Computed values

We ran PBEsol on MgSc2GeO6 in P-3m1 (-1.6% biaxial strain in the (0001) plane) (remark: doubtful: the gap is so narrow that the bands may be crossed or inverted) and found that its theoretical smallest direct gap is 0.025 eV.
We ran HSE06 on ordered Cd0.8Hg0.2S0.6Te0.4 in R3m, rhombohedral and found that its mean electron mass is 0.10 electron masses.